{"formula": "interstitial H near the interface of amorphous HfO2 on monolayer WS2", "case": "0.4 Å into the monolayer WS2 from interface 1, bonded to 1 O at charge +1, bonded to 1 Hf at charge -1", "xc": "HSE06+D3(BJ)", "remark": "one site in one model; one charge is only metastable; its depth differs with its charge; this method missed its lab check", "+1/-1 transition energy above the valence-band top of single-layer WS2 [eV]": 2.30, "(+1/-1) defect level below EC of 1L WS2 [eV]": -0.23, "(+1/-1) charge transition level above the a-HfO2 VBM [eV]": 3.56, "depth of the (+1/-1) defect level below the conduction band edge of amorphous HfO2 [eV]": 1.99}